1. Sc₄IrPd₂Zn in R3̄m, No. 166: DFT-r2SCAN n(Zn 3d) per atom summed over filled states 9.9, occupied Zn 3d band center relative to the Fermi level -7.40 eV
2. Ba3Tb2O5Cl2 in I4/mmm: DFT-r2SCAN mean Bader basin volume V_Bader of Ba 25.4 Å^3, mean Bader basin volume V_Bader of Tb 13.9 Å^3, mean Bader basin volume V_Bader of O 16.0 Å^3, mean Bader basin volume V_Bader of Cl 31.4 Å^3